Calculated properties

SevenNet-0 (machine-learned potential) gives CuAuSn (F-43m) an elastic modulus C11 of 72.32 GPa, an elastic modulus C12 of 83.64 GPa and an elastic modulus C44 of 1.96 GPa.

MACE-MPA-0 (machine-learned potential) gives PbHg2MgTe4 (I-4) an elastic modulus C11 of 38.46 GPa, an elastic modulus C12 of 30.52 GPa, an elastic modulus C13 of 30.51 GPa, an elastic modulus C33 of 39.18 GPa and an elastic modulus C44 of -2.06 GPa.

HSE06 predicts that Ta3TiRh2 (P4mm) (remark: doubtful: the cell is unstable against strain in DFT) has an elastic modulus C11 of 205.4 GPa, an elastic modulus C12 of 299.2 GPa, an elastic modulus C13 of 193.6 GPa, an elastic modulus C33 of 239.2 GPa and an elastic modulus C44 of 103.0 GPa.

SevenNet-0 (machine-learned potential) gives MoCu2Al (P63/mmc) an elastic modulus C11 of -95.25 GPa, an elastic modulus C12 of 388.3 GPa, an elastic modulus C13 of 83.32 GPa, an elastic modulus C33 of 172.2 GPa and an elastic modulus C44 of 11.67 GPa.

PET-OMAD-S (machine-learned potential) predicts that barium sulfate (I41/amd) has an elastic modulus C11 of 96.00 GPa, an elastic modulus C12 of 8.66 GPa, an elastic modulus C13 of 38.97 GPa, an elastic modulus C33 of 165.8 GPa and an elastic modulus C44 of 19.68 GPa.

PBEsol predicts that MoTaC2 (P3m1) (remark: doubtful: the cell is unstable against strain in DFT) has an elastic modulus C11 of 319.8 GPa, an elastic modulus C12 of 359.9 GPa, an elastic modulus C13 of 129.1 GPa, an elastic modulus C33 of 382.7 GPa and an elastic modulus C44 of 102.5 GPa.

PBEsol gives SrMgO2 (P4/nmm) (remark: doubtful: the cell is unstable against strain in DFT) an elastic modulus C11 of -1222 GPa, an elastic modulus C12 of 1505 GPa, an elastic modulus C13 of 38.01 GPa, an elastic modulus C33 of 197.3 GPa and an elastic modulus C44 of 46.44 GPa.

LDA predicts that LiAuSi2 (P-6m2) (remark: doubtful: the cell is unstable against strain in DFT) has an elastic modulus C11 of 1.04 GPa, an elastic modulus C12 of 14.33 GPa, an elastic modulus C13 of 4.75 GPa, an elastic modulus C33 of 345.7 GPa and an elastic modulus C44 of -10.58 GPa.

SevenNet-0 (machine-learned potential) predicts that titanium tritelluride (P4/mmm) has an elastic modulus C11 of 77.61 GPa, an elastic modulus C12 of 77.70 GPa, an elastic modulus C13 of 19.19 GPa, an elastic modulus C33 of 129.2 GPa and an elastic modulus C44 of 6.60 GPa.

PBEsol gives LaInS2 (R-3m) an elastic modulus C11 of 47.57 GPa, an elastic modulus C12 of 16.77 GPa, an elastic modulus C13 of 20.81 GPa, an elastic modulus C33 of 102.2 GPa and an elastic modulus C44 of -1.75 GPa.

PET-MAD-S 1.6 (machine-learned potential) predicts that AgCdSn (I4mm) has an elastic modulus C11 of 83.16 GPa, an elastic modulus C12 of 51.29 GPa, an elastic modulus C13 of 48.35 GPa, an elastic modulus C33 of 84.03 GPa and an elastic modulus C44 of -25.34 GPa.

PBEsol gives ZrVC (I-42d) (remark: doubtful: the cell is unstable against strain in DFT) an elastic modulus C11 of 400.5 GPa, an elastic modulus C12 of 76.36 GPa, an elastic modulus C13 of 118.7 GPa, an elastic modulus C33 of 356.1 GPa and an elastic modulus C44 of 97.13 GPa.

SevenNet-l3i5 (machine-learned potential) predicts that Al2CN2O2 (P63/mmc) (remark: doubtful: the cell is unstable against strain in DFT) has an elastic modulus C11 of 175.1 GPa, an elastic modulus C12 of 196.7 GPa, an elastic modulus C13 of 17.02 GPa, an elastic modulus C33 of 51.38 GPa and an elastic modulus C44 of 11.94 GPa.

SevenNet-0 (machine-learned potential) gives LiLa2AuO2Te2 (P-4m2) an elastic modulus C11 of 98.57 GPa, an elastic modulus C12 of 48.52 GPa, an elastic modulus C13 of 42.24 GPa, an elastic modulus C33 of 69.77 GPa and an elastic modulus C44 of -0.90 GPa.

PET-MAD-S 1.6 (machine-learned potential) predicts that AuSnSb (P3m1) has an elastic modulus C11 of 43.18 GPa, an elastic modulus C12 of 53.80 GPa, an elastic modulus C13 of 34.51 GPa, an elastic modulus C33 of 63.00 GPa and an elastic modulus C44 of 0.37 GPa.

PBEsol predicts that CaHgZnS3 (P3m1) (remark: doubtful: the cell is unstable against strain in DFT) has an elastic modulus C11 of 72.73 GPa, an elastic modulus C12 of 46.19 GPa, an elastic modulus C13 of 39.43 GPa, an elastic modulus C33 of 96.38 GPa and an elastic modulus C44 of -6.44 GPa.

MACE-MPA-0 (machine-learned potential) predicts that RbKSn2Sb2 (P4mm) has an elastic modulus C11 of 22.37 GPa, an elastic modulus C12 of 24.70 GPa, an elastic modulus C13 of 9.87 GPa, an elastic modulus C33 of 25.32 GPa and an elastic modulus C44 of 4.60 GPa.

PET-MAD-S 1.6 (machine-learned potential) gives SrCaAl (P4/nmm) an elastic modulus C11 of 27.89 GPa, an elastic modulus C12 of 29.19 GPa, an elastic modulus C13 of 22.03 GPa, an elastic modulus C33 of 42.69 GPa and an elastic modulus C44 of 21.33 GPa.

LDA gives LiIBr2 (R-3m) an elastic modulus C11 of 27.54 GPa, an elastic modulus C12 of 12.38 GPa, an elastic modulus C13 of 16.26 GPa, an elastic modulus C33 of 116.2 GPa and an elastic modulus C44 of -5.96 GPa.

SevenNet-0 (machine-learned potential) gives RbCdSbF6 (P312) an elastic modulus C11 of 36.43 GPa, an elastic modulus C12 of 36.33 GPa, an elastic modulus C13 of 12.78 GPa, an elastic modulus C33 of 18.95 GPa and an elastic modulus C44 of 8.89 GPa.

SevenNet-0 (machine-learned potential) gives SrPdZn4 (F-43m) an elastic modulus C11 of 61.66 GPa, an elastic modulus C12 of 59.12 GPa and an elastic modulus C44 of -32.27 GPa.

PBEsol gives CaSiAs2 (I-42d) (remark: doubtful: the cell is unstable against strain in DFT) an elastic modulus C11 of 123.9 GPa, an elastic modulus C12 of 49.69 GPa, an elastic modulus C13 of 35.28 GPa, an elastic modulus C33 of 41.08 GPa and an elastic modulus C44 of 15.73 GPa.

PET-MAD-S 1.6 (machine-learned potential) predicts that CaZn4Se5 (I-4m2) (remark: doubtful: the cell is unstable against strain in DFT) has an elastic modulus C11 of 93.01 GPa, an elastic modulus C12 of 21.92 GPa, an elastic modulus C13 of 43.61 GPa, an elastic modulus C33 of 81.59 GPa and an elastic modulus C44 of -16.22 GPa.

PET-OMAD-S (machine-learned potential) gives CuAgZnIn (F-43m) an elastic modulus C11 of 87.10 GPa, an elastic modulus C12 of 99.57 GPa and an elastic modulus C44 of 15.27 GPa.

PBEsol+SOC predicts that Ca2GeTe2F2 (P-4m2) (remark: doubtful: the cell is unstable against strain in DFT) has an elastic modulus C11 of 85.19 GPa, an elastic modulus C12 of 26.18 GPa, an elastic modulus C13 of 36.69 GPa, an elastic modulus C33 of 86.44 GPa and an elastic modulus C44 of -38.28 GPa.

PET-OMat-S (machine-learned potential) predicts that PtRh4Ti5 (P4/mmm) (remark: doubtful: the cell is unstable against strain in DFT) has an elastic modulus C11 of 172.3 GPa, an elastic modulus C12 of 218.4 GPa, an elastic modulus C13 of 145.7 GPa, an elastic modulus C33 of 270.6 GPa and an elastic modulus C44 of 46.33 GPa.

PBEsol gives Na2TlPSe4 (I-42m) (remark: doubtful: the cell is unstable against strain in DFT) an elastic modulus C11 of 43.84 GPa, an elastic modulus C12 of 17.21 GPa, an elastic modulus C13 of 13.94 GPa, an elastic modulus C33 of 28.20 GPa and an elastic modulus C44 of 0.37 GPa.

PBEsol predicts that Ti2Pt2GeC (R3m) (remark: doubtful: the cell is unstable against strain in DFT) has an elastic modulus C11 of 244.5 GPa, an elastic modulus C12 of 149.7 GPa, an elastic modulus C13 of 130.9 GPa, an elastic modulus C33 of 271.9 GPa and an elastic modulus C44 of 0.04 GPa.

PBEsol+D3(BJ) gives NaSr2O6I (R-3) (remark: doubtful: the cell is unstable against strain in DFT) an elastic modulus C11 of 134.3 GPa, an elastic modulus C12 of 77.26 GPa, an elastic modulus C13 of 54.41 GPa, an elastic modulus C33 of 155.4 GPa and an elastic modulus C44 of 9.20 GPa.

MACE-MPA-0 (machine-learned potential) gives TaIrNiAl (R3m) (remark: doubtful) an elastic modulus C11 of 191.4 GPa, an elastic modulus C12 of 234.0 GPa, an elastic modulus C44 of 76.44 GPa and an ω_max(Γ) of the simulation cell of 277.4 cm⁻¹.

PBEsol gives TiGa2Al3 (P-4m2) (remark: doubtful: the cell is unstable against strain in DFT) an elastic modulus C11 of 154.4 GPa, an elastic modulus C12 of 34.23 GPa, an elastic modulus C13 of 66.72 GPa, an elastic modulus C33 of 195.8 GPa and an elastic modulus C44 of -25.38 GPa.

r2SCAN predicts that LiFe2Si (Fm-3m) (remark: doubtful) has an elastic modulus C11 of -81.35 GPa, an elastic modulus C12 of 160.8 GPa and an elastic modulus C44 of -247.2 GPa.